Calculated properties

Q: What does PBE0-D3(BJ)/SMD//B3LYP-D4 give for the aqueous cleavage of the Si-H bond of SiH(GeH3)F-H (a cluster model of SiGe) by OH⁻ (3 further explicit waters, etchant at 1 mol/L, an alternative to the lowest path found, associative path) (remark: this method missed its lab check; rough, as a constrained structure stands in for a saddle)?
A: The Gibbs free energy barrier at 25 °C (largest rise from the reactants or any preceding minimum) is 47.9 kJ/mol.

Task: estimate the PBE0-D3(BJ)/SMD//B3LYP-D4 result for Si–O bond scission in aqueous Si(OSiH3)2(OH)-OSiH3, a molecular model of SiO2, by H2O with the aid of HF (plus 3 explicit H2O, etchant conc. 1 M, proceeding associatively on a path other than the lowest found) (remark: this method missed its lab check).
Answer: Gibbs free energy barrier at 25 °C (largest rise from the reactants or any preceding minimum) 86.6 kJ/mol

Q: What does ωB97M-V/SMD//B3LYP-D4 give for Si–Si bond oxidation by H2O2 in water at a SiF2-Si edge site of the H-capped Si10 cage cluster modeling Si(100) (stepwise oxidative pathway, 1 M etchant, 3 added explicit waters) (remark: this method missed its lab check)?
A: The Gibbs free energy barrier at 25 °C (largest rise from the reactants or any preceding minimum) is 57.7 kJ/mol, the decadic logarithm of the Eyring–Polanyi rate per bond in s⁻¹ at 25 °C with etchant at 1 mol dm⁻³ is 2.7 and the log10 k_Eyring (second order, per bond, k in L mol⁻¹ s⁻¹, dilute limit, 25 °C) is 2.7.

Task: estimate the PBE0-D3(BJ)/SMD//B3LYP-D4 result for Si–C bond oxidation by H2O2 in aqueous solution for the SiF3-CH3 cluster model of low-k organosilicate glass (stepwise oxidative pathway, 1 M etchant, 3 added explicit waters) (remark: this method missed its lab check).
Answer: Gibbs free energy barrier at 25 °C (largest rise from the reactants or any preceding minimum) 122.5 kJ/mol and decadic logarithm of the Eyring–Polanyi rate per bond in s⁻¹ at 25 °C with etchant at 1 mol dm⁻³ -8.7

Task: estimate the r2SCAN-D4/SMD//B3LYP-D4 result for the aqueous cleavage of the Si-O bond of SiH(OH)2-OSiH3 (a cluster model of hydrogen silsesquioxane) by acid hydrolysis with H3O⁺ (microsolvated by 3 extra waters, 1 mol/L etchant, associative route) (remark: this method missed its lab check; probably too high, as the hydronium must stay beside the bond).
Answer: Gibbs free energy barrier at 25 °C (largest rise from the reactants or any preceding minimum) 78.9 kJ/mol and decadic logarithm of the Eyring–Polanyi rate per bond in s⁻¹ at 25 °C with etchant at 1 mol dm⁻³ -1.0

Q: What does ωB97M-V/C-PCM//B3LYP-D4 give for the cleavage of the Sc–O bond by aqueous OH⁻ in the Sc(OH)F(H2O)-OSc(OH)2(H2O) cluster model of Sc2O3 (microsolvated by 3 additional H2O, c(etchant) = 1 mol/L, bond hydrolysis) (remark: this method missed its lab check; the metal has fewer neighbors than in many solids, so may react far more easily than its film; the metal may hold too few waters; ωB97M-V's barriers on metals are below measured ones; forms with a further bridge, which can be much lower, were left out)?
A: The Gibbs free energy barrier at 25 °C (largest rise from the reactants or any preceding minimum) is 48.4 kJ/mol and the decadic logarithm of the Eyring–Polanyi rate per bond in s⁻¹ at 25 °C with etchant at 1 mol dm⁻³ is 4.3.

Q: What does ωB97M-V/SMD//B3LYP-D4 give for Si cluster model Si(SiH3)3-H undergoing Si-H oxidation by aqueous ClO⁻ (stepwise oxidative pathway, 1 M etchant, 3 added explicit waters) (remark: this method missed its lab check)?
A: The Gibbs free energy barrier at 25 °C (largest rise from the reactants or any preceding minimum) is 98.1 kJ/mol, the decadic logarithm of the Eyring–Polanyi rate per bond in s⁻¹ at 25 °C with etchant at 1 mol dm⁻³ is -4.4 and the log10 k_Eyring (second order, per bond, k in L mol⁻¹ s⁻¹, dilute limit, 25 °C) is -4.4.

Q: What does r2SCAN-D4/SMD//B3LYP-D4 give for the splitting of the Ge–Ge bond of the SiGe model cluster Ge(SiH3)2(OH)-GeH3 with water as both reactant and solvent (in pure water, 3 extra waters treated explicitly, direct reaction without adduct formation, not the most favorable pathway found) (remark: this method missed its lab check; the vibrations don't confirm a saddle; ωB97M-V's barriers for Ge and SiGe are far above those from measured etch rates)?
A: The Gibbs free energy barrier at 25 °C (largest rise from the reactants or any preceding minimum) is 138.9 kJ/mol.

Q: What does ωB97M-V/SMD//B3LYP-D4 give for the aqueous etching reaction in which HF acts with HCl to split the Si–N bond of Si(NH2)3-NH2 (a model cluster for Si3N4) (associative route in 1 M pre-associated etchant with 3 extra explicit solvent waters, an alternative to the lowest-lying route located) (remark: this method missed its lab check; ωB97M-V's Si-N barriers are far below those from measured etch rates)?
A: The Gibbs free energy barrier at 25 °C (largest rise from the reactants or any preceding minimum) is 41.3 kJ/mol.

Q: What does ωB97M-V/SMD//B3LYP-D4 give for the aqueous cleavage of the Si-Si bond of SiH-Si across the dimer of a nine-atom cage cut from Si(100) and capped with H (a cluster model of silicon) by F⁻ (microsolvated by 3 extra waters, 1 mol/L etchant, associative route) (remark: this method missed its lab check)?
A: The Gibbs free energy barrier at 25 °C (largest rise from the reactants or any preceding minimum) is 82.7 kJ/mol, the decadic logarithm of the Eyring–Polanyi rate per bond in s⁻¹ at 25 °C with etchant at 1 mol dm⁻³ is -1.7 and the log10 k_Eyring (second order, per bond, k in L mol⁻¹ s⁻¹, dilute limit, 25 °C) is -1.7.

Task: estimate the ωB97M-V/C-PCM//B3LYP-D4 result for the aqueous cleavage of the Si-O bond of Si(OH)3-OC2H5 (a cluster model of deposited SiO2) by F⁻ (microsolvated by 3 extra waters, 1 mol/L etchant, associative route) (remark: this method missed its lab check).
Answer: Gibbs free energy barrier at 25 °C (largest rise from the reactants or any preceding minimum) 66.4 kJ/mol and decadic logarithm of the Eyring–Polanyi rate per bond in s⁻¹ at 25 °C with etchant at 1 mol dm⁻³ 1.2

Q: What does r2SCAN-D4/SMD//B3LYP-D4 give for the GeH2(OH)-GeH3 + HF reaction in water (Ge-Ge cleavage, Ge cluster model) (microsolvated by 3 extra waters, 1 mol/L etchant, associative route) (remark: this method missed its lab check; ωB97M-V's barriers for Ge and SiGe are far above those from measured etch rates)?
A: The Gibbs free energy barrier at 25 °C (largest rise from the reactants or any preceding minimum) is 134.3 kJ/mol and the decadic logarithm of the Eyring–Polanyi rate per bond in s⁻¹ at 25 °C with etchant at 1 mol dm⁻³ is -10.7.